Calculated properties

Compound & System & Functional & Remark & Result \\
\hline
aminated monoclinic HfO2(001), with 3.8 bridging NH2 and 3.8 bridging OH per nm² & reaction MoCl5 → MoCl4* + Cl*, 1.06 nm² cell, gas at 10 Pa & transition-state theory on r2SCAN+rVV10 & this method missed its lab check on sticking probabilities; a higher saddle may lie on the way; an unconfirmed saddle; the adsorbed molecule has a nearly broken bond; the saddle may be that of another motion; the slab has a lower form; with estimated vibrations & log10 of the frequency factor for reaction of the adsorbed molecule in s⁻¹ at 250 °C 13.7; common logarithm of the forward reaction rate coefficient (per second, from the adsorbed state) at 250 °C 12.6 \\
clean (110) facet of W & (cyclopentadienyl)tris(dimethylamido)hafnium adsorbed on a full inhibitor layer of (dimethylamino)dimethyl(octyl)silane (bound by SiMe2(nOct)(NMe2) → SiC11H26N* + CH3*; 1.3 per nm²), less one molecule per cell,, 1.48 nm² surface unit cell & optB88-vdW//r2SCAN+rVV10 & not checked against measurements; the inhibitors move aside, over an unknown barrier & energy change on adsorption of the intact molecule (negative if bound) -1.89 eV \\
a-MoO$_3$ with 4.1 OH/nm² (Mo native oxide model) & bis(ethylcyclopentadienyl)ruthenium adsorbed on a full inhibitor layer of butanethiol (bound by BuSH + OH* → C4H9S* + H2O; 4.1 per nm²), 1.46 nm² surface unit cell & rev-vdW-DF2//r2SCAN+rVV10 & not checked against measurements; one patch of a glass that a learned potential made & energy change on adsorption of the intact molecule (negative if bound) -0.83 eV \\
hydroxylated rutile-type SnO$_2$(110) with 4.7 μ1-OH and 4.7 μ2-OH per nm² & reaction Ru(dmbd)(CO)3 → Ru(dmbd)(CO)2* + CO (Ru(dmbd)(CO)3 = tricarbonyl(2,3-dimethylbutadiene)ruthenium), cell footprint 1.29 nm², gas pressure set to 10 Pa & transition-state theory on r2SCAN+rVV10 & this method missed its lab check on sticking probabilities; sensitive to the slab's thickness & log10(net TOF / s⁻¹) at 150 °C, without competing reactions -10.6; log10(net TOF / s⁻¹) at 250 °C, without competing reactions -8.7; log10(net TOF / s⁻¹) at 350 °C, without competing reactions -7.4; log10(net TOF / s⁻¹) at 450 °C, without competing reactions -6.4 \\
dimerized Si(100)-(2×1) slab bearing one NH$_2$ per dimer along one side of the row and one H per dimer along the other & reaction Si-H* + MoOCl4 → Si-Cl* + MoHOCl3, 1.18 nm² surface unit cell & rev-vdW-DF2//r2SCAN+rVV10 & r2SCAN+rVV10 missed its lab check on barriers & energy of the transition state with respect to the separated reactants -0.47 eV \\
bare Cu(111) & reaction [C4H9S]* + Si(NCO)4 → NCO* + [C4H9S]Si(NCO)3 at a full inhibitor layer of butanethiol (bound by BuSH → C4H9S* + ½ H2; 6.1 per nm²), less one molecule per cell,, 1.48 nm² cell, gas at 10 Pa & transition-state theory on r2SCAN+rVV10 & not checked against measurements; with estimated vibrations & log10(net TOF / s⁻¹) at 150 °C, without competing reactions -18.2; log10(net TOF / s⁻¹) at 250 °C, without competing reactions -15.2; log10(net TOF / s⁻¹) at 350 °C, without competing reactions -13.0 \\
AlN(0001), with NH2 on three in four of the top Al atoms and NH3 on the rest, carrying the product of Mo(MeCp)(CO)2(NO) → Mo(MeCp)(CO)(NO)* + CO & reaction Mo(MeCp)(CO)(NO)* + H2 → Mo(MeCp)(CO)(NO)(H2) (which leaves the surface), cell footprint 1.00 nm², gas pressure set to 10 Pa & transition-state theory on r2SCAN+rVV10 & not checked against measurements; the polar slab has an unscreened field & Arrhenius activation energy of the surface reaction starting from the adsorbed state at 250 °C 0.86 eV; log10 of the frequency factor for reaction of the adsorbed molecule in s⁻¹ at 250 °C 11.2; common logarithm of the forward reaction rate coefficient (per second, from the adsorbed state) at 250 °C 2.9; log10(k_−1/s⁻¹) for the reverse step at 250 °C 5.3; −k$_B$ d ln k$_{des}$/d(1/T) of the gaseous product at 250 °C 0.49 eV; log10 of the product desorption prefactor in s⁻¹ (250 °C) 17.2 \\
OH-terminated wz-CoO(0001), 5.7 bridge-bonded OH per nm², a model for cobalt's native oxide & reaction C6H11O* + H2 → C6H12O + H* at a full inhibitor layer of 3-hexyne (bound by hexyne + H* → C6H11*; 2.8 per nm²), cell footprint 1.40 nm², gas pressure set to 10 Pa & transition-state theory on HSE06-D3(BJ)//r2SCAN+rVV10 & r2SCAN+rVV10 missed its lab check on layers' densities and losses & log10(net TOF / s⁻¹) at 150 °C, without competing reactions -13.1; log10(net TOF / s⁻¹) at 250 °C, without competing reactions -8.9; log10(net TOF / s⁻¹) at 350 °C, without competing reactions -6.1; log10(net TOF / s⁻¹) at 450 °C, without competing reactions -4.4 \\